Cr2HfZrN4 (R3m), substitutional C on the N site (C_N) (site 4 of 8), dopant: C, 12.5% by TM -> density of states N(E) averaged over approximately EF ± 0.4 eV 0.320 states/eV per atom, spin polarisation of the electronic states near the Fermi level -10.37 %, net μ_spin per cell 7.974 μ_B, maximum spin magnetic moment on a single atom 2.201 μ_B
In5GaSb6 (P2), neutral In-site vacancy (V_In) (site 1 of 3), supercell size: 24 atoms, reference: pure elements by r²SCAN -> formation energy 2.78 eV
Ti2NbRh3 (P4/mmm) by rMS-RPBEl (remark: doubtful: it includes the strain energy of another functional's geometry) -> formation enthalpy -0.69 eV atom⁻¹
Cd3S2Te (P3m1), neutral Cd antisite on the Te site (Cd_Te), 24 atoms/cell by GGA-PBEsol (remark: doubtful) -> net μ_spin per cell 0.121 μ_B, maximum spin magnetic moment on a single atom 0.009 μ_B
RuFeRhGa (F-43m) by HSE -> calculated band gap 0.00 eV
TlIn4I5 (Immm) by r²SCAN -> unit-cell parameter a 4.944 Å, length of lattice vector b 6.990 Å, length of lattice vector c 24.72 Å
TlHgInCl6 (P312), neutral interstitial Li (Li_i), 27 atoms/cell by r²SCAN -> maximum host-atom displacement Δr_max 0.319 Å
Ti2RuAl3 (P63/mmc) by r²SCAN -> density of states N(E) averaged over approximately EF ± 0.4 eV 0.831 states/eV per atom
Cu2Fe2Co2Sn3Ge (Pmm2) by PET-OMat-S (machine-learned potential) -> atomic volume 15.1 Å^3/atom
Sm3YRh4 (Im-3m) by HSE -> atomic volume 21.2 Å^3/atom
CdHg2Se2Te (Cmc21), (110) surface, 19.8 Å thin film by sX-LDA (remark: doubtful: it includes the strain energy of another functional's geometry) -> E_surf 0.28 J m-2
FeRh3Al2 (P4/mmm), substitutional Mn on the Fe site (Mn_Fe), site fraction 1/4 by HSE -> energy of substitution -0.64 eV
Hf2Ti2VN5 (R-3m), neutral Ti-site vacancy (v_Ti), supercell size: 40 atoms, reference: pure elements by r²SCAN (remark: doubtful) -> formation energy 2.68 eV
MoNiB2 (P21/m) by HSE -> calculated band gap 0.00 eV
SrMgNiGa (R3m), (11-20) surface, 8.5 Å film by HSE (remark: doubtful: it includes the strain energy of another functional's geometry) -> E_surf 0.83 J m-2
ScZn2Ga2 (I4/mmm), Si substituting for Ga, 1 in 10 by r2SCAN+SOC (remark: doubtful: it includes the strain energy of another functional's geometry) -> energy of substitution 0.22 eV
Ta7Mo (Im-3m), neutral Mo antisite on the Ta site (Mo_Ta) (next to 8 Ta), 32 atoms/cell by GGA-PBEsol -> density of states N(E) averaged over approximately EF ± 0.4 eV 1.157 states/eV per atom
Ti2NbGe6 (C222) by r2SCAN+D3(BJ) -> atomic volume 15.6 Å^3/atom
Sc4BiSe2 (P21/m) by HISS -> density of states N(E) averaged over approximately EF ± 0.4 eV 0.435 states/eV per atom
MgLaAgSi2 (I-4m2), (100) surface, 8.5 Å thin film by r2SCAN+SOC -> work function φ 3.69 eV
TiTaW (P3m1) by DFT-LDA -> density of states N(E) averaged over approximately EF ± 0.2 eV 1.157 states/eV per atom, average band velocity magnitude at EF 3.253 10⁵ m/s
Al2O3 (Pm) by DSH -> calculated max. energy gap near EF 8.651 eV, calculated E_LUMO − E_HOMO 8.651 eV [observed: Al2O3 (hR10, R-3c): band gap 8.7 eV (ceramic, >99% purity)]
NiRe2O8 (nickel perrhenate) (P-3m1), free-standing 2D crystal, layer number N = 1 by r2SCAN+rVV10 -> average nearest-neighbour interatomic distance 1.745 Å, vertical distance between the top and bottom atoms 6.837 Å, unit-cell parameter a 5.664 Å
InGaS2 (I4/mcm), substitutional Cd on the Ga site (Cd_Ga), site fraction 1/8 by HISS -> density of states N(E) averaged over approximately EF ± 0.4 eV 0.167 states/eV per atom